First-principles data

At the DFT (r2SCAN) level, CaPtZn (space group Pnma, no. 62) shows a total magnetic moment per atom of 0.00 μB/atom. At the r2SCAN+U level, AlV2O4 (space group I41/amd) shows a total magnetic moment per atom of 0.00 μB/atom. At the DFT (r2SCAN) level, Ca3Cd4Si2 (space group Imm2) shows a total magnetic moment per atom of 0.00 μB/atom. According to DFT (PBE), Ta2OsIrSi2 (space group P21/m, no. 11) has a total magnetic moment per atom of 0.00 μB/atom. According to DFT (r2SCAN), LaBiIrO6 (space group P-1, no. 2) has a total magnetic moment per atom of 0.00 μB/atom. At the r2SCAN+rVV10 level, CdZn2CrTe4 (space group I222) shows a total magnetic moment per atom of 0.50 μB/atom. At the hybrid DFT (HSE06) level, Cd2SeS (space group I-42d, no. 122) shows a total magnetic moment per atom of 0.00 μB/atom. According to DFT (r2SCAN), YFe6Ge6 (space group P6/mmm, no. 191) has a total magnetic moment per atom of 0.00 μB/atom. According to DFT (r2SCAN), Ca2TaMoO6 (space group P21/c, no. 14) has a total magnetic moment per atom of 0.00 μB/atom. According to DFT (r2SCAN), Rb2KScF6 (space group R3, no. 146) has a total magnetic moment per atom of 0.00 μB/atom. At the DFT (PBE) level, perovskite CoInO3 (space group Pnma, no. 62) shows a total magnetic moment per atom of 0.00 μB/atom. At the r2SCAN+rVV10 level, CsHgSbSe3 (space group Cmc21, no. 36) shows a total magnetic moment per atom of 0.00 μB/atom. At the DFT (r2SCAN) level, BaNi2P2 (space group I4/mmm) shows a total magnetic moment per atom of 0.00 μB/atom. According to DFT (PBE), AlHfTaO6 (space group P-31c) has a total magnetic moment per atom of 0.00 μB/atom. According to DFT (PBE), NaTl2RhF6 (space group Fm-3m, no. 225) has a total magnetic moment per atom of 0.00 μB/atom. At the hybrid DFT (HSE06) level, NaBaPtF (space group P4/nmm, no. 129) shows a total magnetic moment per atom of 0.00 μB/atom.